| crystal | case | functional | remark | net Bader charge of the hafnium atom in the ground state [e] | final-state partial charge on Hf from Bader analysis, including the charge of the core hole [e] | max–min spread in initial-state Hf 4f7/2 chemical shifts among like atoms [eV] |
|---|---|---|---|---|---|---|
| bare monoclinic-phase HfO2 (-111) substrate | surface Hf atom (bonded to 6 O, and to Cl of the adsorbate; 1.3 Å below the adsorbate-free surface's top heavy atom; one of 4 alike) beside reacted GeCl4 (split into Cl3Ge (on Hf and O) and Cl (on Hf)), coverage = 0.76/nm2 | r2SCAN on r2SCAN+rVV10 geometries | other products may be lower | 2.62 | 2.74 | 0.44 |